Formula & Space group & Case & Method & Remark & Result \\
\hline
amorphous In-Zn mixed oxide with a molar In-to-Zn ratio of 1:1 & - & O atom (bonded to 3 In and 1 Zn; 3.25 Å from the defect) at interstitial H (charge -1; as a hydroxyl; nearest metals In at 2.6 Å, Zn at 2.6 Å, In at 2.6 Å, In at 2.9 Å and Zn at 2.9 Å) & HSE06 on r2SCAN geometries & such values missed their lab check; a learned potential made the glass; metals trap two of the electrons, and in HSE06 such forms are almost never as stable as charge +1; includes a lasting rearrangement of the glass & ¹⁷O QCC (C_Q) 3.42 MHz \\
Be-substituted InAlP$_2$ (P-4m2, 6.25% of Al atoms replaced, dopant density 6.8×10²⁰ cm⁻³) & - & ordered alloy, periodically repeated neutral dopants, lattice constants fixed at the undoped r2SCAN values, no SOC & TASK on r2SCAN geometries & not checked against measurements & rigid-band E$_V$ − E$_F$ of the undoped host at the same hole density 0.220 eV; Fermi-level DOS of the undoped crystal in the rigid-band approximation (RBA) at the same hole density p 6.5e+21 per eV per cm³ \\
Cl-passivated Ge(110) & - & neutral S atom on Ge's site, 1.36 nm² surface cell & rev-vdW-DF2//r2SCAN+rVV10 & r2SCAN+rVV10 missed its lab check; includes a rearrangement of the surface; includes the strain of a crowded layer & segregation energy from the sixth atomic layer to the second atomic layer, negative if favourable -1.23 eV; segregation energy to the 4th atomic layer from the 6th (negative = energetically favored) -0.19 eV \\
3C-SiC & F-43m & Cu$_{Si}$ defect, 3C polytype, charge -1, spin 1, about C3v symmetry, nucleus: Si with 4 C at 1.84 to 1.90 Å, 3.13 Å from the atom with the most spin, mean of 3 alike & HSE06 & - & Voronoi spin population of the atom 0.001 electrons; integrated s spin density inside the atomic PAW sphere -0.002 electrons; l = 1 component of the spin population in the atom's PAW sphere -0.005 electrons; d-projected spin magnetization within the atom's PAW sphere 0.005 electrons \\